DFT results

Formula	Space group	Method	Result
Sn2InSr	P4/mmm	r²SCAN	n(In 5s) per atom summed over filled states 1.4; occupied In 5s band center relative to the Fermi level -4.69 eV; n(In 5p) per atom summed over filled states 1.8; occupied In 5p band center relative to the Fermi level -3.72 eV; n(Sn 5s) per atom summed over filled states 1.6; occupied Sn 5s band center relative to the Fermi level -6.93 eV
NpUCe2N4	P2/m	r²SCAN	n(Ce 5d) per atom summed over filled states 1.8; occupied Ce 5d band center relative to the Fermi level -2.52 eV; n(Ce 4f) per atom summed over filled states 1.0; occupied Ce 4f band center relative to the Fermi level -0.81 eV; n(U 6d) per atom summed over filled states 1.9; occupied U 6d band center relative to the Fermi level -3.53 eV
BaLaAu3	Cmcm	r²SCAN	n(Au 5d) per atom summed over filled states 9.7; occupied Au 5d band center relative to the Fermi level -4.72 eV
Ni4PdAl5	P4/mmm	r²SCAN	n(Ni 3d) per atom summed over filled states 9.0; occupied Ni 3d band center relative to the Fermi level -2.39 eV; n(Pd 4d) per atom summed over filled states 9.4; occupied Pd 4d band center relative to the Fermi level -4.16 eV; n(Al 3p) per atom summed over filled states 2.4; occupied Al 3p band center relative to the Fermi level -4.54 eV
AcTlGeS4	P21/m	r2SCAN+rVV10	n(Tl 6s) per atom summed over filled states 1.9; Tl 6s-band center vs. VBM (occupied states) -3.63 eV; n(Tl 6p) per atom summed over filled states 0.8; n(Ac 6d) per atom summed over filled states 1.7; n(Ac 5f) per atom summed over filled states 0.5; Ac 5f-band center vs. VBM (occupied states) -3.01 eV
Zn4NbTi5	P4/mmm	r²SCAN	n(Ti 3d) per atom summed over filled states 3.1; occupied Ti 3d band center relative to the Fermi level -1.39 eV; n(Nb 4d) per atom summed over filled states 4.5; occupied Nb 4d band center relative to the Fermi level -1.52 eV; n(Zn 3d) per atom summed over filled states 9.9; occupied Zn 3d band center relative to the Fermi level -7.32 eV
AlZnZr4C2	P-6m2	r²SCAN	n(Zr 4d) per atom summed over filled states 2.9; occupied Zr 4d band center relative to the Fermi level -2.21 eV; n(Zn 3d) per atom summed over filled states 9.9; occupied Zn 3d band center relative to the Fermi level -6.77 eV; n(Al 3p) per atom summed over filled states 2.2; occupied Al 3p band center relative to the Fermi level -1.86 eV
C20H20MnN6O10	P-1	r2SCAN+rVV10	n(N 2p) per atom summed over filled states 3.0; N 2p-band center vs. VBM (occupied states) -7.25 eV; n(H 1s) per atom summed over filled states 0.6; H 1s-band center vs. VBM (occupied states) -7.99 eV
AmCsTe4	P4/nbm	r2SCAN+rVV10	n(Cs 5p) per atom summed over filled states 6.0; occupied Cs 5p band center relative to the Fermi level -8.76 eV; n(Am 6d) per atom summed over filled states 2.0; n(Am 5f) per atom summed over filled states 6.6; occupied Am 5f band center relative to the Fermi level -0.54 eV; n(Te 5s) per atom summed over filled states 1.8
GaHfSi	Cmcm	r²SCAN	n(Hf 5d) per atom summed over filled states 3.3; occupied Hf 5d band center relative to the Fermi level -2.65 eV; n(Ga 4s) per atom summed over filled states 1.0; occupied Ga 4s band center relative to the Fermi level -6.30 eV; n(Ga 4p) per atom summed over filled states 2.1; occupied Ga 4p band center relative to the Fermi level -3.31 eV
CmPoBr	P4/nmm	r2SCAN+rVV10	occupation number n_6d per Cm atom 1.9; occupation number n_5f per Cm atom 7.1; centre of the filled Cm 5f band with respect to the valence band maximum -4.07 eV; n(Po 6p) per atom summed over filled states 4.4; Po 6p-band center vs. VBM (occupied states) -2.04 eV; n(Br 4p) per atom summed over filled states 5.3
RhNi5Ge2	Pbam	r²SCAN	n(Ni 3d) per atom summed over filled states 8.8; occupied Ni 3d band center relative to the Fermi level -2.04 eV; n(Rh 4d) per atom summed over filled states 8.4; occupied Rh 4d band center relative to the Fermi level -3.07 eV; n(Ge 4s) per atom summed over filled states 1.5; occupied Ge 4s band center relative to the Fermi level -9.72 eV
Cu2Pt9Nb	P4/mmm	r²SCAN	n(Nb 4d) per atom summed over filled states 4.1; occupied Nb 4d band center relative to the Fermi level -3.92 eV; n(Pt 5d) per atom summed over filled states 8.9; occupied Pt 5d band center relative to the Fermi level -3.59 eV; n(Cu 3d) per atom summed over filled states 9.7; occupied Cu 3d band center relative to the Fermi level -2.15 eV
ZnFe3Sb8	P2/m	r²SCAN	n(Fe 3d) per atom summed over filled states 6.9; occupied Fe 3d band center relative to the Fermi level -2.18 eV; n(Zn 3d) per atom summed over filled states 10; occupied Zn 3d band center relative to the Fermi level -7.67 eV; n(Sb 5s) per atom summed over filled states 1.8; occupied Sb 5s band center relative to the Fermi level -9.44 eV
HfNbSe4	P2/m	r2SCAN+rVV10	n(Hf 5d) per atom summed over filled states 2.8; n(Nb 4d) per atom summed over filled states 4.0; n(Se 4p) per atom summed over filled states 4.4; occupied Se 4p band center relative to the Fermi level -3.31 eV
C12H13N3O6	P21	r2SCAN+rVV10	n(C 2p) per atom summed over filled states 2.7; C 2p-band center vs. VBM (occupied states) -5.05 eV; n(H 1s) per atom summed over filled states 0.6; H 1s-band center vs. VBM (occupied states) -5.70 eV; n(O 2p) per atom summed over filled states 4.6; O 2p-band center vs. VBM (occupied states) -3.62 eV
GaNb4C2	R-3m	r²SCAN	n(C 2p) per atom summed over filled states 3.1; occupied C 2p band center relative to the Fermi level -4.67 eV
InK6O4	P63mc	r²SCAN	n(K 3p) per atom summed over filled states 5.9; occupied K 3p band center relative to the Fermi level -16.47 eV; n(In 5s) per atom summed over filled states 0.7; occupied In 5s band center relative to the Fermi level -6.96 eV; n(In 5p) per atom summed over filled states 0.8; occupied In 5p band center relative to the Fermi level -4.91 eV
SmCoGa4	Cmcm	r²SCAN	n(Sm 5d) per atom summed over filled states 2.4; occupied Sm 5d band center relative to the Fermi level -2.69 eV; n(Co 3d) per atom summed over filled states 8.0; occupied Co 3d band center relative to the Fermi level -1.55 eV; n(Ga 4s) per atom summed over filled states 1.1; occupied Ga 4s band center relative to the Fermi level -6.42 eV
Ga2Cu2Sc2Y	R-3m	r²SCAN	n(Ga 4s) per atom summed over filled states 1.2; occupied Ga 4s band center relative to the Fermi level -6.75 eV; n(Ga 4p) per atom summed over filled states 3.0; occupied Ga 4p band center relative to the Fermi level -2.15 eV
MnK3O4	I-42m	r2SCAN+U	n(K 3p) per atom summed over filled states 5.9; K 3p-band center vs. VBM (occupied states) -13.18 eV; n(Mn 3d) per atom summed over filled states 4.8; Mn 3d-band center vs. VBM (occupied states) -4.21 eV; n(O 2p) per atom summed over filled states 5.0; O 2p-band center vs. VBM (occupied states) -2.67 eV
UPd2Al3	P6/mmm	r²SCAN	n(U 6d) per atom summed over filled states 2.7; occupied U 6d band center relative to the Fermi level -2.49 eV; n(U 5f) per atom summed over filled states 2.9; occupied U 5f band center relative to the Fermi level -0.57 eV; n(Pd 4d) per atom summed over filled states 9.2; occupied Pd 4d band center relative to the Fermi level -3.88 eV
Cu3MgY2	P-3m1	r²SCAN	n(Y 4d) per atom summed over filled states 2.5; occupied Y 4d band center relative to the Fermi level -2.00 eV; n(Cu 3d) per atom summed over filled states 9.7; occupied Cu 3d band center relative to the Fermi level -3.10 eV
W2FeMgN4	P21/m	r²SCAN	n(Fe 3d) per atom summed over filled states 6.3; occupied Fe 3d band center relative to the Fermi level -3.31 eV; n(W 5d) per atom summed over filled states 4.0; occupied W 5d band center relative to the Fermi level -4.41 eV; n(N 2p) per atom summed over filled states 4.3; occupied N 2p band center relative to the Fermi level -5.06 eV
CdPbAs2O7	P-1	r²SCAN	n(Pb 6s) per atom summed over filled states 1.9; Pb 6s-band center vs. VBM (occupied states) -4.75 eV; n(Pb 6p) per atom summed over filled states 0.8; Pb 6p-band center vs. VBM (occupied states) -2.93 eV; n(Cd 4d) per atom summed over filled states 9.9; Cd 4d-band center vs. VBM (occupied states) -6.05 eV
C12H10CoN2O6	C2/c	r2SCAN+rVV10	n(C 2p) per atom summed over filled states 2.4; C 2p-band center vs. VBM (occupied states) -5.93 eV; n(O 2p) per atom summed over filled states 4.8; O 2p-band center vs. VBM (occupied states) -4.66 eV
Ga4Pd2NiLa	R-3m	r²SCAN	n(La 5d) per atom summed over filled states 2.1; occupied La 5d band center relative to the Fermi level -2.07 eV; n(La 4f) per atom summed over filled states 0.1; occupied La 4f band center relative to the Fermi level -1.43 eV; n(Ni 3d) per atom summed over filled states 8.9; occupied Ni 3d band center relative to the Fermi level -2.00 eV
CoSc2SnO6	R3	r2SCAN+U	n(Sn 5p) per atom summed over filled states 0.9; Sn 5p-band center vs. VBM (occupied states) -4.23 eV; n(O 2p) per atom summed over filled states 5.1; O 2p-band center vs. VBM (occupied states) -2.60 eV
SnGaAgSe4	I-4	r2SCAN+rVV10	n(Ag 4d) per atom summed over filled states 9.8; Ag 4d-band center vs. VBM (occupied states) -2.96 eV; n(Ga 4s) per atom summed over filled states 1.0; Ga 4s-band center vs. VBM (occupied states) -7.24 eV; n(Ga 4p) per atom summed over filled states 1.8; n(Sn 5s) per atom summed over filled states 1.3
Rb2Ca2US6	C2/m	r2SCAN+rVV10	n(Rb 4p) per atom summed over filled states 6.0; Rb 4p-band center vs. VBM (occupied states) -9.95 eV; n(U 6d) per atom summed over filled states 2.9; n(U 5f) per atom summed over filled states 2.7; U 5f-band center vs. VBM (occupied states) -0.90 eV; n(S 3p) per atom summed over filled states 4.8
Ba3Na3As2P	P-62m	r2SCAN+rVV10	n(Ba 5p) per atom summed over filled states 6.0; Ba 5p-band center vs. VBM (occupied states) -13.26 eV; n(As 4s) per atom summed over filled states 1.8; As 4s-band center vs. VBM (occupied states) -8.97 eV; n(As 4p) per atom summed over filled states 4.9; As 4p-band center vs. VBM (occupied states) -0.99 eV
CoSr2O4	C2/m	r2SCAN+U	n(Co 3d) per atom summed over filled states 6.8; occupied Co 3d band center relative to the Fermi level -5.43 eV; n(O 2p) per atom summed over filled states 5.1; occupied O 2p band center relative to the Fermi level -2.58 eV